DFT results

According to BLYP, ordered AgSbSe₁.₅S₁.₅ in Cm (remark: doubtful: it includes the strain energy of another functional's geometry) has an enthalpy of mixing ΔH_mix from the Cmcm end members AgSbSe₃ and AgSbS₃ of 9.584 meV/atom. At the BLYP level, ordered AgSbSe₀.₅S₂.₅ in Cm (remark: doubtful: it includes the strain energy of another functional's geometry) shows an enthalpy of mixing ΔH_mix from the Cmcm end members AgSbSe₃ and AgSbS₃ of 4.902 meV/atom.